Simulation summary

r2SCAN meta-GGA gives NbMnSb (F-43m) a volume of 18.8 Å³ per atom.

r2SCAN+rVV10 gives AgHgSeBr (Pmma) a density of 7.08 g/cm³, an energy above competing phases of 12 meV/atom and a cohesive energy of 2.37 eV/atom.

r2SCAN meta-GGA predicts that PbHgTh2N2 (P4mm) has a volume of 23.5 Å³ per atom.

PBE hop and exchange barriers with kinetic Monte Carlo predicts that Pd on Rh(100), at 600 K and 7 ML/s has an atoms swapped into the seed of 0.0 %.

r2SCAN meta-GGA gives PbZrF6 (C2/m) a density of 6.18 g/cm³ and a cohesive energy of 5.25 eV/atom. In the lab, PbZrF6 (Cmme) shows a density of 5.9 g/cm³.

r2SCAN meta-GGA predicts that LaCoNi3Zn (P-6m2) has a largest atomic moment of 1.69 μB, a magnetisation of 0.27 T and a size of the spin polarisation at Fermi level of 41 %.

r2SCAN meta-GGA gives CaAuPb (Pmmn) a magnetic moment of 0.00 μB per atom.

HSE06 hybrid DFT predicts that threefold-coordinated oxygen vacancy adjacent to La in polar HfO2 at Δμ(O) = −3.8 eV has a relaxation energy of the first electron of 1.15 eV, an optical depth of the first electron of 3.27 eV and a binding energy of 1.70 eV.

r2SCAN meta-GGA gives α-CaAlF5 (C2/c) a magnetic moment of 0.00 μB per atom.

r2SCAN meta-GGA predicts that Ti10Al3Ge3 (P-62m) has a largest atomic moment of 0.39 μB, a magnetisation of 0.00 T, a size of the spin polarisation at Fermi level of 0.0 % and a lead of parallel spins over the best other order of -10 meV per magnetic atom.

PBE bands corrected to HSE06 with PBE electron-phonon scattering, in energy-diffusion and device equations predicts that 20 µm of 3C-AlGaN2, doped to 1.4e16 cm⁻³ has a breakdown voltage of 1700 V and a peak field at breakdown of 3.14 MV/cm.

GGA-PBE predicts that Fe2CoNi (P4/mmm) has a magnetic moment of 2.00 μB per atom.